First-principles data

formula; case; theory; remark; result
gaseous Al2Cl6; name: aluminium trichloride dimer; r²SCAN-D4//ωB97X-D3(BJ); not checked against measurements; "adiabatic electron affinity (the anion is rearranged) 1.82 eV; anion vertical detachment energy (the anion is rearranged) 4.80 eV"
gaseous SiCl(py); name: chloro(pyridine)silicon; ωB97M-V//ωB97X-D3(BJ); "not checked against measurements; spin-contaminated"; adiabatic electron affinity 0.84 eV
gaseous Mo(PH3); name: (phosphine)molybdenum; PBE0-D3(BJ)//ωB97X-D3(BJ); "not checked against measurements; a species has a lower, rearranged form; the ion is at best metastable"; adiabatic electron affinity 0.22 eV
gaseous TaCl3(NH2); name: amidotrichlorotantalum; ωB97M-V//ωB97X-D3(BJ); "not checked against measurements; spin-contaminated"; "adiabatic electron affinity 1.44 eV; anion vertical detachment energy 2.33 eV"
gaseous MoO2Me; name: methyldioxomolybdenum; r²SCAN-D4//ωB97X-D3(BJ); "not checked against measurements; a ground state's spin is unsure"; "adiabatic electron affinity 1.73 eV; anion vertical detachment energy 2.34 eV"
gaseous AlMe2(vinyl); name: dimethyl(vinyl)aluminium; CCSD(T)//ωB97X-D3(BJ); "not checked against measurements; the ion is at best metastable"; "adiabatic electron affinity 0.07 eV; anion vertical detachment energy 0.73 eV"
gaseous OiPr; name: isopropoxyl radical; CCSD(T)//ωB97X-D3(BJ); -; adiabatic electron affinity 1.83 eV
gaseous ZnMe(NHtBu); name: (tert-butylamido)(methyl)zinc; B2GP-PLYP-D3(BJ)//ωB97X-D3(BJ); "not checked against measurements; the ion is at best metastable"; "adiabatic electron affinity -0.38 eV; anion vertical detachment energy 0.28 eV"
gaseous CF2Br2; name: dibromodifluoromethane; CCSD(T)//ωB97X-D3(BJ); not checked against measurements; "adiabatic electron affinity 1.13 eV; anion vertical detachment energy 2.77 eV"
gaseous AcOtBu; name: tert-butyl acetate; PBE0-D3(BJ)//ωB97X-D3(BJ); "not checked against measurements; the ion is at best metastable"; "adiabatic electron affinity (the anion is in loosely held pieces) -0.08 eV; anion vertical detachment energy (the anion is in loosely held pieces) 2.87 eV"
gaseous SiHCl2Br; name: bromodichlorosilane; PBE0-D3(BJ)//ωB97X-D3(BJ); not checked against measurements; "adiabatic electron affinity 0.78 eV; anion vertical detachment energy 2.75 eV"
gaseous CrOCl4; name: tetrachlorooxochromium; B2GP-PLYP-D3(BJ)//ωB97X-D3(BJ); "not checked against measurements; spin-contaminated"; "adiabatic electron affinity 5.18 eV; anion vertical detachment energy 6.04 eV"
gaseous Ru(CO)4(PMe3); name: tetracarbonyl(trimethylphosphine)ruthenium; PBE0-D3(BJ)//ωB97X-D3(BJ); "not checked against measurements; the ion is at best metastable; a dipole-bound anion wouldn't show in this basis"; adiabatic electron affinity 0.07 eV
gaseous MoO(NEt2); name: (diethylamido)oxomolybdenum; ωB97M-V//ωB97X-D3(BJ); not checked against measurements; adiabatic electron affinity 0.85 eV
gaseous Ti(NH2)2(NMe2); name: diamido(dimethylamido)titanium; B2GP-PLYP-D3(BJ)//ωB97X-D3(BJ); "not checked against measurements; a ground state's spin is unsure; the ion is at best metastable"; "adiabatic electron affinity -0.20 eV; anion vertical detachment energy 0.12 eV"
gaseous TiCl4; name: titanium tetrachloride; ωB97M-V//ωB97X-D3(BJ); "not checked against measurements; unsure, as CCSD(T) disagrees"; "adiabatic electron affinity 3.11 eV; anion vertical detachment energy 3.56 eV"
gaseous Ge(NMe2); name: (dimethylamido)germanium; ωB97M-V//ωB97X-D3(BJ); "not checked against measurements; a ground state's spin is unsure"; "adiabatic electron affinity 0.27 eV; anion vertical detachment energy 0.54 eV"
gaseous ZnMe(OMe); name: methoxo(methyl)zinc; CCSD(T)//ωB97X-D3(BJ); "not checked against measurements; the ion is at best metastable"; "adiabatic electron affinity -0.16 eV; anion vertical detachment energy 0.67 eV"
gaseous SiH2FI; name: fluoroiodosilane; PBE0-D3(BJ)//ωB97X-D3(BJ); not checked against measurements; "adiabatic electron affinity 0.56 eV; anion vertical detachment energy 2.43 eV"
gaseous AlBr2(SMe2); name: dibromo(dimethyl sulfide)aluminium; ωB97M-V//ωB97X-D3(BJ); not checked against measurements; adiabatic electron affinity 1.97 eV
gaseous RuBr4; name: ruthenium tetrabromide; PBE0-D3(BJ)//ωB97X-D3(BJ); "not checked against measurements; a ground state's spin is unsure"; "adiabatic electron affinity 3.90 eV; anion vertical detachment energy 4.27 eV"
gaseous GeMe(tBu); name: (tert-butyl)(methyl)germanium; ωB97M-V//ωB97X-D3(BJ); not checked against measurements; adiabatic electron affinity 0.67 eV
gaseous C4H2F5 (SMILES F[C]1CC(F)(F)C1(F)F); -; ωB97M-V//ωB97X-D3(BJ); not checked against measurements; adiabatic electron affinity 1.79 eV
gaseous CoI(CO)3; name: tricarbonyliodocobalt; B2GP-PLYP-D3(BJ)//ωB97X-D3(BJ); "not checked against measurements; a ground state's spin is unsure; spin-contaminated"; adiabatic electron affinity 1.92 eV